With r2SCAN, we obtain for tetragonal Pt5InTe (P4/mmm, no. 123) an average volume per atom of 17.7 Å3/atom.